Computed values

compound & symmetry & case & method & volume [Å³/atom] \\
\hline
ordered W$_{0.5}$Mo$_{0.5}$O$_{2}$ & Cmmm & -1.5% [001] uniaxial strain & r2SCAN-L & 11 \\